Simulation summary

Compound  Symmetry  Case  Functional  Meta-GGA (r2SCAN) adsorption energy for *H [eV]
Ta2Ru(103)  I4/mmm, #139  slab: large  DFT-r2SCAN  -0.995